α-AlF3(01-12) at its fivefold site, reaction Al(acac)2* + F* + Hacac(g) → Al(acac)3* + HF(g) at a top Al atom (originally bonded to 5 F), 1.92 nm² cell / HSE06-D3(BJ)//r2SCAN+rVV10 (remark: not checked against measurements; a state may be metastable) / reaction energy of the ligand's uptake: 1.30 eV